Calculated properties

* dissociative attachment process e + Ti(O)H → O⁻ + TiH in the gas phase: r²SCAN-D4//ωB97X-D3(BJ) (remark: not checked against measurements) thermochemical threshold energy at 0 K 5.56 eV
* initially bare Si0.5Ge0.5(100), with buckled dimers (p(2×2)), after adsorbing 4.9 F per nm², 1.23 nm² cell: HSE06//r²SCAN+rVV10 (remark: a rebuilt layer, which a real surface needn't reach; one random arrangement of the alloy; r2SCAN+rVV10 missed its lab check on level shifts) highest occupied level of the slab's upper half (relative to vacuum) -6.06 eV, lowest unoccupied level of the slab's upper half (relative to vacuum) -5.30 eV
* gaseous SiCl2(SMe)⁺, singlet, cation of: dichloro(methanethiolato)silicon: ωB97X-D3(BJ) zero-point energy 1.208 eV, lowest harmonic wavenumber 84 cm-1, highest harmonic wavenumber 3224 cm-1
* underdense amorphous InGaZnO4 of density 4.75 g/cm³, Ga atom (with a share of the trapped electrons; neighbours O at 1.83, 1.88 and 1.88 Å; nearest metal In at 2.74 Å; 6.31 Å from the defect) at interstitial H (charge -1; as a hydroxyl; nearest metals In at 2.7 Å, In at 2.8 Å, In at 2.8 Å, Ga at 2.8 Å and Ga at 2.9 Å): r²SCAN ΔSCF (remark: not checked against measurements; a learned potential made the glass; it may ionize in a larger cell; metals trap two of the electrons, and in HSE06 such forms are almost never as stable as charge +1; includes a lasting rearrangement of the glass; without the cell's charged background, about 0.2 eV higher per unit of positive charge) core-level Ga 2p binding-energy shift (relative to its element's mean in the defect-free film) -0.62 eV
* gas-phase conversion of SiH3N(CH3)2 to SiH3SiHCl2 via silylation by SiH2Cl2 with release of HN(CH3)2: PW6B95-D3(BJ)//ωB97X-D3(BJ) (remark: not checked against measurements) activation enthalpy at 298 K (from separated reactants, singlet path) 131.6 kJ/mol
* GaAs (F-43m) with Sn on 6.25% of the Ga sites (1.4×10²¹ cm⁻³), periodic array of neutral dopants, at the undoped r2SCAN lattice, no spin-orbit coupling: LAK on r²SCAN geometries (remark: not checked against measurements) number of free electrons per dopant 1
* layer of Br adatoms on the Al-terminated (110) surface of Al3Ta, simulation cell of 1.4 nm² in the surface plane: r²SCAN+rVV10//rev-vdW-DF2 (remark: not checked against measurements; the surface itself rearranges; lies above a mixture of thinner and denser layers in rev-vdW-DF2) mean formation energy per adsorbate (7.2 per nm², against Br2(g)) -2.01 eV
* am-SiO2 with a surface OH concentration of 4.1 per nm², C atom (in a molecule with no bond to the surface; bonded to 3 H and N; one of 6 alike) of intact adsorbed SiH(NMe2)3, 0.69 nm⁻² coverage: r²SCAN ΔSCF on r²SCAN+rVV10 geometries (remark: not checked against measurements; one small patch, and a learned potential made the glass; the surface is metastable, as it has a lower form) core-level C 1s binding-energy shift (relative to C bonded to 3 H and N in gaseous SiH(NMe2)3) -0.06 eV, initial-state part of the C 1s shift (relative to C bonded to 3 H and N in gaseous SiH(NMe2)3) 0.83 eV, final-state (screening) part of the C 1s shift (relative to C bonded to 3 H and N in gaseous SiH(NMe2)3) -0.89 eV
* w-AlN:La with La at 16.7% of cation sites, located in every other (0001) cation plane, unstressed, Al40La8N48 simulation cell, collective (uniform) polarization switching through a layered hexagonal intermediate structure: HSE06 on r²SCAN+rVV10 geometries calculated band gap (at the transition state) 2.18 eV
* bare α-Al2O3(0001), Ti atom (bonded to 4 Cl, and to 3 O of the surface) of intact adsorbed TiCl4, coverage 0.73 per nm²: HSE06 ΔSCF on r²SCAN+rVV10 geometries (remark: its lab check passed, but had no case like this; partly dissociated, with a bond stretched by over 18%; its calibration, in a metal, may not carry over; less sure, as electrons probably drifted into a level that the hole pulls down; less sure for a transition metal in a compound) core-level Ti 2p3/2 binding energy (from the vacuum level of the adsorbate-free surface, calibrated to one measured line) 463.72 eV
* substitutional Pb at the Σ5(210)[001] symmetric tilt grain boundary in fcc Cu, boundary area 0.14 nm² per lead atom, laterally clamped tension normal to the boundary at 0 K, bicrystal with 30 sites, least width 3.6 Å, boundary spacing 12 Å, clean bicrystal length as gauge length, tension counted positive: r²SCAN normal stress (at 18% strain) 8.6 GPa, normal stress (at 19.5% strain) 9.0 GPa, normal stress (at 20.25% strain) 9.1 GPa
* aqueous acid–base equilibrium [CeF3(H2O)3] ⇌ H⁺ + [CeF3(OH)(H2O)2]⁻: PBE0-D3(BJ)/SMD//B3LYP-D4 with 12 explicit outer waters (remark: the same calculation in ωB97M-V/SMD missed its lab check; the method's mean absolute error on like measurements is 2.2 log units) pKa at 25 °C 12.0
* W substituting for Ru at the Σ5 (310)[001] symmetric tilt grain boundary in CsCl-type RuAl, one solute atom per 0.84 nm²: PBEsol (remark: not checked against measurements) Rice-Wang change in the work of separation per solute atom (negative if embrittling) (solute at its most stable site on either fracture surface) -0.15 eV
* W(110) (clean surface), bis(cyclopentadienyl)dihydridomolybdenum adsorbed on a full inhibitor layer of acetylacetone (enol) (bound by Hacac → C5H7O2* + ½ H2; 2.7 per nm²), 1.48 nm² surface unit cell, gas-phase pressure of 10 Pa: transition-state theory on r²SCAN+rVV10 (remark: not checked against measurements; with estimated vibrations) log10 of the equilibrium fractional coverage by the intact molecule, ignoring reactions (250 °C) -8.4
* the reaction N2H4* + Cl* → NH2NH* + HCl* on Rh(111) precovered with 4.0 Cl per nm², 1.01 nm² cell: harmonic transition-state theory on r²SCAN+rVV10//rev-vdW-DF2 (remark: the same calculation in rev-vdW-DF2 missed its lab check on clean surfaces' barriers; an adsorbed state may be short-lived; the slab's lower magnetic state isn't used) log10 of the backward rate constant in s⁻¹ (300 °C, per site at unit coverages) 10.9
* amorphous HfO2 film surface with an areal OH density of 6.7/nm², reaction Hf(NEtMe)4 → HfC12H32N4(H)* (in which the surface's O-H bond parts, with what it took from the surface in brackets; Hf(NEtMe)4 = tetrakis(ethylmethylamido)hafnium) at a full inhibitor layer of butylphosphonic acid (bound by BuPO3H2 + OH* → PC4H10O3* + H2O; 3.3 per nm²), less one molecule per cell,, 1.19 nm² surface unit cell, gas-phase pressure of 10 Pa: transition-state theory on optB88-vdW//r²SCAN+rVV10 (remark: not checked against measurements; from a constrained structure, not a true saddle; one patch of a glass that a learned potential made; with estimated vibrations) Arrhenius activation energy of the reaction from the adsorbed state (250 °C) 0.01 eV, log10 of the rate constant of the reaction from the adsorbed state in s⁻¹ (250 °C) 9.3, log10 of the reverse rate constant in s⁻¹ (250 °C) 7.5, log10 of the forward rate per site in s⁻¹, ignoring the reverse reaction (250 °C) 4.1
* gas-phase reaction InI3 + H2S → InI2(SH) + HI: r²SCAN-D4//PBE0-D3(BJ) (remark: not checked against measurements; the saddle lies below the separated products; the barrier from the reactants' complex may be much higher) activation enthalpy at 298 K (one step, from separated reactants) 23.2 kJ/mol
* Ru(0001) surface reaction cyclo[CH2CH2CHCHCH]* → HCp* + H* (HCp = cyclopentadiene): RPBE//rev-vdW-DF2 (remark: not checked against measurements) reaction energy (each species adsorbed separately) -0.35 eV
* O-deficient site (V_O) with added N close to the a-Al2O3/a-InGaZnO4 interface, 2.5 Å deep in a-InGaZnO4, measured from interface 2: HISS (remark: one site in one model; a metastable level in HSE06; includes a wider rearrangement of the stack; the same calculation in HSE06 missed its lab check) transition level above valence band of amorphous InGaZnO4 (0/-1) 1.89 eV
* precursor complex for the gas-phase WOCl4 + SiH2 → WO(SiH2Cl)Cl3 insertion, 2S+1 = 1: r²SCAN-D4//ωB97X-D3(BJ) (remark: not checked against measurements) enthalpy at 298 K relative to the separated reactants -97.7 kJ/mol
* polar orthorhombic (Pca21) ZrO2 with Sc on 6.25% of the cation sites and Ta on 6.25% of the cation sites, zero stress, single Zr28Sc2Ta2O64 SQS, single domain, axis 1 ∥ long axis, axis 3 ∥ P (fluorite reference): PBEsol (remark: not checked against measurements) elastic constant C11 358 GPa, elastic constant C22 373 GPa, elastic constant C33 363 GPa, elastic constant C23 124 GPa, elastic constant C13 108 GPa, elastic constant C12 142 GPa
* the aqueous cleavage of the Si-O bond of Si(OH)2F-OSiH3 (a cluster model of SiO2) by HF with H3PO4, 3 further explicit waters, etchant at 1 mol/L, its parts already together, associative path: LC-ωPBE-D3(BJ)/SMD//B3LYP-D4 (remark: this method missed its lab check; in ωB97M-V/SMD it lies below a neighboring minimum, so is no barrier from that side) Gibbs energy of the third transition state relative to the separated reactants (Si-O breaks, 25 °C) 35.4 kJ/mol
* stepped Mo(110) surface with a single Cu adatom at a close-packed step: RPBE (remark: the same calculation in r2SCAN+rVV10 missed its lab check on metal adatoms) adsorption energy at the step's foot, from the free atom (negative if bound) -3.341 eV
* amorphous indium-gallium oxide (1:5 In:Ga), Ga atom (neighbours O at 1.88, 1.88, 1.96 and 2.00 Å; nearest metal In at 3.00 Å; 2.04 Å from the defect) at an O vacancy (charge +1; the missing O was bonded to 1 In and 2 Ga; nearest metals In at 2.0 Å, Ga at 2.0 Å, Ga at 3.1 Å, Ga at 3.1 Å and Ga at 3.5 Å): LAK on r²SCAN geometries (remark: a learned potential made the glass; this form is never the stable one in HSE06) net s spin on the atom (in its PAW sphere) 0.051 electrons, net p spin on the atom (in its PAW sphere) 0.054 electrons, net d spin on the atom (in its PAW sphere) 0.011 electrons
* oxygen vacancy (V_O) in the vicinity of the Al2O3/GaN(0001) interface, depth 4.8 Å in a-Al2O3 from interface 1 with the Ga face (0001) of GaN, site with 3 Al neighbours: HSE06 (remark: one site in one model) net spin moment (charge state +1) 1 μB, shortest distance across the vacancy, Al-Al (charge state +1) 2.89 Å, largest Hirshfeld spin of one atom, on Al (charge state +1) 0.28 μB
* single Pd atom on freestanding pristine monolayer NbS2 in the 1H phase, as adsorbed: rev-vdW-DF2 (remark: the same calculation in r2SCAN+rVV10 missed its lab check) distance from the sheet's mid-plane 2.80 Å
* gas-phase dissociative electron attachment e⁻ + Mo(CO)5(PMe3) → Mo(CO)5⁻ + PMe3: B2GP-PLYP-D3(BJ)//ωB97X-D3(BJ) (remark: not checked against measurements) thermochemical threshold energy at 0 K 0.30 eV
* Cu2O(100) with 5.6 bridging OH per nm² (a model of copper's native oxide), tricarbonyl(cycloheptatriene)molybdenum adsorbed, 1.43 nm² cell: transition-state theory on HSE06-D3(BJ)//r²SCAN+rVV10 (remark: not checked against measurements) Arrhenius activation energy of molecular desorption (250 °C) 0.96 eV, log10 of the rate constant of molecular desorption in s⁻¹ (150 °C) 6.5, log10 of the rate constant of molecular desorption in s⁻¹ (250 °C) 8.7, log10 of the rate constant of molecular desorption in s⁻¹ (350 °C) 10.2, log10 of the rate constant of molecular desorption in s⁻¹ (450 °C) 11.2
* amorphous In-Ga-Zn oxide (In:Ga:Zn = 5:1:6), Zn atom (bonded to 4 O; 3.50 Å from the defect) at an O vacancy (charge 0; the missing O was bonded to 1 In, 1 Ga and 2 Zn; nearest metals Ga at 1.7 Å, In at 1.8 Å, Zn at 1.9 Å, Zn at 2.8 Å and Zn at 2.9 Å): LAK on r²SCAN geometries (remark: such values missed their lab check; a learned potential made the glass) quadrupole coupling C_Q of ⁶⁷Zn 9.5 MHz
* O-deficient site (V_O) with added H close to the a-Al2O3/a-In3GaZn2O8 interface, 1.3 Å deep in a-In3GaZn2O8, measured from interface 1: HSE06 (remark: one site in one model; a nearby site is lower; a lower state of another sort isn't counted; a lower structure may be missing; the passivant doesn't stay bonded at the defect; includes a wider rearrangement of the stack; not checked against measurements) binding energy (positive if bound) relative to a free H atom (Fermi level at the VBM of amorphous In3GaZn2O8) 5.64 eV, binding energy (positive if bound) relative to a free H atom (Fermi level at mid-gap of amorphous In3GaZn2O8) 4.50 eV, binding energy (positive if bound) relative to a free H atom (Fermi level at the CBM of amorphous In3GaZn2O8) 3.37 eV
* 4H-SiC, silicon divacancy (VSi–VSi), kk configuration on Si sites, total magnetic moment 2 μ_B for q = 0 and 3 μ_B for q = -1: DD-r²SCAN (remark: the same atoms are lower as another defect; the spin is unsure; may be a broken-symmetry spin state; such values missed their lab check) relaxation energy (charge 0, from the geometry of charge -1) 0.45 eV, Huang Rhys factor (charge 0, from the geometry of charge -1) 6.8, effective phonon energy (charge 0, along the 0/-1 configuration coordinate) 59 meV, relaxation energy (charge -1, from the geometry of charge 0) 0.40 eV, Huang Rhys factor (charge -1, from the geometry of charge 0) 6.0, effective phonon energy (charge -1, along the 0/-1 configuration coordinate) 59 meV
* gas-phase ion-pair formation e⁻ + TeH(NEtMe) → TeH⁻ + NEtMe⁺ (rearranged) + e⁻: PBE0-D3(BJ)//ωB97X-D3(BJ) (remark: not checked against measurements) thermochemical threshold energy at 0 K 4.87 eV